Calculated properties

platinum(111)/lithium chloride (110) (rock salt structure) interface by r2SCAN+rVV10 (remark: this method failed a lab check: a work of adhesion's change between two substrates) => work of separation 0.66 J/m², work of adhesion (at most twice the metal's surface energy) 0.66 J/m², contact angle 133 degrees